wurtzite BP | GFN1-xTB (tight binding) | electron effective mass 0.54 m_0 [expt.: BP (zincblende, F-43m): electron mass = 0.67 m_e (300 K)]
BN [F-43m], -3% biaxial strain in the (110) plane | GLLB-SC | electron effective mass 0.39 m_0